compound & system & theory & remark & result \\
\hline
TiN(111), with a full layer of O in the places of the next N, and H on one O in three, carrying the product of O-H* + MoOF4 → O-MoOF3* + HF & H2 adsorbed, 0.93 nm² cell, gas at 10 Pa & transition-state theory on optB88-vdW//r²SCAN+rVV10 & not checked against measurements & log10 of the equilibrium fractional coverage by the intact molecule, ignoring reactions (250 °C) -6.5 \\
O-Ru(EtCp)*-modified a-TiO$_2$ (4.1 OH per square nanometre), the chemisorbed product of O-H* + Ru(EtCp)(NC4H4) → O-Ru(EtCp)* + pyrrole & H2 adsorbed, surface cell area 1.46 nm², p = 10 Pa & transition-state theory on rev-vdW-DF2//r²SCAN+rVV10 & not checked against measurements; one patch of a glass that a learned potential made & log10 of the equilibrium fractional coverage by the intact molecule, ignoring reactions (250 °C) -9.3 \\
amorphous Al$_2$O$_3$ with 7.2 OH/nm² & MoCl5 adsorbed on a full inhibitor layer of benzoic acid (bound by PhCOOH + OH* → C7H5O2* + H2O; 4.5 per nm²), less one molecule per cell,, surface cell area 1.11 nm², p = 10 Pa & transition-state theory on HSE06-D3(BJ)//r²SCAN+rVV10 & not checked against measurements; one patch of a glass that a learned potential made; the slab has a lower form; with estimated vibrations & log10 of the equilibrium fractional coverage by the intact molecule, ignoring reactions (400 °C) -6.9 \\
amorphous SiO$_2$ with 4.1 OH/nm² & (ethylcyclopentadienyl)(pyrrolyl)ruthenium adsorbed on a full inhibitor layer of (dimethylamino)trimethylsilane (bound by SiMe3(NMe2) + H* → SiC3H9* + C2H7N; 2.8 per nm²), surface cell area 1.45 nm², p = 10 Pa & transition-state theory on optB88-vdW//r²SCAN+rVV10 & not checked against measurements; one patch of a glass that a learned potential made; the slab has a lower form; with estimated vibrations & log10 of the equilibrium fractional coverage by the intact molecule, ignoring reactions (250 °C) -6.7 \\
amorphous HfO$_2$ with 6.7 OH/nm² & tetrakis(dimethylamido)hafnium adsorbed on a full inhibitor layer of butanoic acid (bound by nPrCOOH + OH* → C4H7O2* + H2O; 5.0 per nm²), surface cell area 1.19 nm², p = 10 Pa & transition-state theory on rev-vdW-DF2//r²SCAN+rVV10 & not checked against measurements; one patch of a glass that a learned potential made; with estimated vibrations & log10 of the equilibrium fractional coverage by the intact molecule, ignoring reactions (250 °C) -10.1 \\
bare (0001) face of cobalt & bis(cyclopentadienyl)cobalt adsorbed on a full inhibitor layer of butanethiol (bound by BuSH → C4H9S* + ½ H2; 6.1 per nm²), less one molecule per cell,, surface cell area 1.47 nm², p = 10 Pa & transition-state theory on r²SCAN+rVV10 & not checked against measurements; with estimated vibrations & log10 of the equilibrium fractional coverage by the intact molecule, ignoring reactions (250 °C) -8.2 \\
bare (111) face of rhodium & MoO2Cl2 adsorbed on a full inhibitor layer of aniline (bound by aniline → C6H6N* + ½ H2; 3.0 per nm²), surface cell area 0.99 nm², p = 10 Pa & transition-state theory on optB88-vdW//r²SCAN+rVV10 & not checked against measurements; its electronic state is in doubt; r2SCAN+rVV10's magnetism here may be an artefact; with estimated vibrations & log10 of the equilibrium fractional coverage by the intact molecule, ignoring reactions (400 °C) -5.8 \\
Mo(110), with half a layer of O in threefold hollows (2×1) & tetrakis(dimethylamido)hafnium adsorbed on a full inhibitor layer of aniline (bound by aniline → C6H6N* + ½ H2; 3.9 per nm²), less one molecule per cell,, 1.82 nm² cell, gas at 10 Pa & transition-state theory on r²SCAN+rVV10 & not checked against measurements; with estimated vibrations & log10 of the equilibrium fractional coverage by the intact molecule, ignoring reactions (250 °C) -7.2 \\
bare (110) face of tungsten & WOCl4 adsorbed on a full inhibitor layer of aniline (bound by aniline → C6H6N* + ½ H2; 2.7 per nm²), less one molecule per cell,, surface cell area 1.48 nm², p = 10 Pa & transition-state theory on optB88-vdW//r²SCAN+rVV10 & not checked against measurements; with estimated vibrations & log10 of the equilibrium fractional coverage by the intact molecule, ignoring reactions (400 °C) 0.0 \\
a-Si$_3$N$_4$ with 4.3 NH$_2$/nm² and 4.3 NH/nm² & tricarbonyl(trimethylenemethane)ruthenium adsorbed on a full inhibitor layer of octylphosphonic acid (bound by OctPO3H2 + NH2* → PC8H18O3* + NH3; 4.3 per nm²), less one molecule per cell,, surface cell area 1.16 nm², p = 10 Pa & transition-state theory on rev-vdW-DF2//r²SCAN+rVV10 & not checked against measurements; energies may be too low, as the slab itself rearranged; one patch of a glass that a learned potential made; the reference layer relaxed to a lower form; the slab has a lower form; with estimated vibrations & log10 of the equilibrium fractional coverage by the intact molecule, ignoring reactions (250 °C) -8.4 \\
4H-SiC(0001) with each outermost Si atom capped by a single OH & (1-ethyl-1,4-cyclohexadiene)(ethylbenzene)ruthenium adsorbed, surface cell area 0.98 nm², p = 10 Pa & transition-state theory on HSE06-D3(BJ)//r²SCAN+rVV10 & not checked against measurements; crowded by its periodic images; on the hexagonally stacked one of this polytype's two terraces & log10 of the equilibrium fractional coverage by the intact molecule, ignoring reactions (250 °C) -6.1 \\
W native oxide, modeled as a-WO$_3$ with 4.1 OH/nm² & MoCl5 adsorbed on a full inhibitor layer of 3-hexyne (bound by hexyne + H* → C6H11*; 2.7 per nm²), less one molecule per cell,, surface cell area 1.46 nm², p = 10 Pa & transition-state theory on HSE06-D3(BJ)//r²SCAN+rVV10 & not checked against measurements; one patch of a glass that a learned potential made; with estimated vibrations & log10 of the equilibrium fractional coverage by the intact molecule, ignoring reactions (400 °C) -7.3 \\
native oxide of Co metal (wurtzite CoO(0001) model, 5.7 bridging OH groups per nm²) & bis(tert-butylimido)bis(dimethylamido)molybdenum adsorbed, surface cell area 1.40 nm², p = 10 Pa & transition-state theory on r²SCAN+rVV10 & not checked against measurements & log10 of the equilibrium fractional coverage by the intact molecule, ignoring reactions (250 °C) -1.5 \\
bare (0001) face of ruthenium & bis(ethylcyclopentadienyl)ruthenium adsorbed on a full inhibitor layer of (diethylamino)trimethylsilane (bound by SiMe3(NEt2) → SiC7H18N* + ½ H2; 1.9 per nm²), surface cell area 1.57 nm², p = 10 Pa & transition-state theory on optB88-vdW//r²SCAN+rVV10 & not checked against measurements; with estimated vibrations & log10 of the equilibrium fractional coverage by the intact molecule, ignoring reactions (250 °C) -7.4 \\
amorphous InGaZnO$_4$ with 6.9 OH/nm² & tricarbonyl(trimethylenemethane)ruthenium adsorbed on a full inhibitor layer of aniline (bound by aniline + OH* → C6H6N* + H2O; 4.3 per nm²), less one molecule per cell,, surface cell area 1.16 nm², p = 10 Pa & transition-state theory on HSE06-D3(BJ)//r²SCAN+rVV10 & not checked against measurements; one patch of a glass that a learned potential made; the slab has a lower form; with estimated vibrations & log10 of the equilibrium fractional coverage by the intact molecule, ignoring reactions (250 °C) -7.6 \\
bare (111) face of copper & RuO4 adsorbed on a full inhibitor layer of octylphosphonic acid (bound by OctPO3H2 → PC8H18O3* + ½ H2; 5.4 per nm²), surface cell area 1.48 nm², p = 10 Pa & transition-state theory on r²SCAN+rVV10 & not checked against measurements; with estimated vibrations & log10 of the equilibrium fractional coverage by the intact molecule, ignoring reactions (250 °C) -7.5 \\
clean β-Mo$_2$N-type tetragonal W$_2$N(001) & MoCl5 adsorbed, surface cell area 1.46 nm², p = 10 Pa & transition-state theory on optB88-vdW//r²SCAN+rVV10 & not checked against measurements; its electronic state is in doubt; the slab has a lower form & log10 of the equilibrium fractional coverage by the intact molecule, ignoring reactions (250 °C) 0.0 \\
monoclinic ZrO$_2$($\bar{1}$11) terminated by 4.5 bridging OH per nm² and carrying the product of the step O-H* + MoOCl$_4$ → O-MoOCl$_3$* + HCl & H2 adsorbed, surface cell area 1.33 nm², p = 10 Pa & transition-state theory on r²SCAN+rVV10 & not checked against measurements & log10 of the equilibrium fractional coverage by the intact molecule, ignoring reactions (250 °C) -8.0 \\
Si(100)-(2×1), with one H on each dimer atom & MoO2Cl2 adsorbed, 1.18 nm² cell, gas at 10 Pa & transition-state theory on rev-vdW-DF2//r²SCAN+rVV10 & not checked against measurements; a lower, reacted state exists & log10 of the equilibrium fractional coverage by the intact molecule, ignoring reactions (250 °C) -9.7 \\
(0001)-oriented wurtzite ZnO with a hydroxyl-terminated surface carrying 5.6 bridged OH groups/nm² & (cyclopentadienyl)tris(dimethylamido)hafnium adsorbed, surface cell area 1.08 nm², p = 10 Pa & transition-state theory on HSE06-D3(BJ)//r²SCAN+rVV10 & not checked against measurements; a lower, reacted state exists; includes a rearrangement of the surface; the adsorbed molecule has a nearly broken bond; the polar slab has an unscreened field & log10 of the equilibrium fractional coverage by the intact molecule, ignoring reactions (250 °C) 0.0 \\
amorphous MoO$_3$ surface bearing 4.1 OH groups per square nanometer, a model of the native oxide on Mo metal & H2 adsorbed on a full inhibitor layer of acetic acid (bound by AcOH + OH* → C2H3O2* + H2O; 4.1 per nm²), surface cell area 1.46 nm², p = 10 Pa & transition-state theory on ωB97M-V//r²SCAN+rVV10 & r2SCAN+rVV10 missed its lab check on layers' densities and losses; one patch of a glass that a learned potential made; the reference surface relaxed to a lower form & log10 of the equilibrium fractional coverage by the intact molecule, ignoring reactions (250 °C) -7.7 \\
bare NiSi(010), in the setting Pnma, whose b is the shortest axis & Mo(CO)6 adsorbed, 1.13 nm² cell, gas at 10 Pa & transition-state theory on rev-vdW-DF2//r²SCAN+rVV10 & not checked against measurements; the slab has a lower form & log10 of the equilibrium fractional coverage by the intact molecule, ignoring reactions (250 °C) -5.2 \\
La$_2$O$_3$(0001) (hexagonal, hydroxylated, 10.0 OH/nm²) & MoO2Cl2 adsorbed, surface cell area 1.20 nm², p = 10 Pa & transition-state theory on ωB97M-V//r²SCAN+rVV10 & not checked against measurements; includes a surface proton's move; the slab has a lower form; the surface has many forms, and lower ones may exist & log10 of the equilibrium fractional coverage by the intact molecule, ignoring reactions (250 °C) 0.0 \\